Calculated properties

* transition state in the aqueous cleavage of the Sc-O bond of ScF2(H2O)-OSc(OH)2(H2O) (a cluster model of Sc2O3) by OH⁻, 3 further explicit waters, etchant at 1 mol/L, hydrolysis; at this point: Sc-O breaks: B3LYP-D4/C-PCM Sc-O bond distance (bond to the leaving group) 3.131 Å, imaginary frequency (absolute value) 78 cm⁻¹
* third transition state of the Sc-O cleavage reaction in the aqueous etching of Sc<sub>2</sub>O<sub>3</sub> by HCl (modeled with the Sc(OH)F(H<sub>2</sub>O)-OSc(OH)<sub>2</sub>(H<sub>2</sub>O) cluster), 3 further explicit waters, etchant at 1 mol/L, its parts already together, a path on which the metal first binds the new group; at this point: Sc-O breaks: B3LYP-D4/C-PCM Sc-O bond distance (bond to the leaving group) 3.203 Å, imaginary frequency (absolute value) 129 cm⁻¹
* gaseous ScOF, name: fluorooxoscandium: ωB97X-D3(BJ) scandium–oxygen distance 1.671 Å, scandium–fluorine distance 1.906 Å, F–Sc–O angle 124 degrees
* gaseous ScOCl⁺, doublet, cation of: chlorooxoscandium: ωB97X-D3(BJ) scandium–oxygen distance 1.842 Å, scandium–chlorine distance 2.182 Å, Cl–Sc–O angle 109 degrees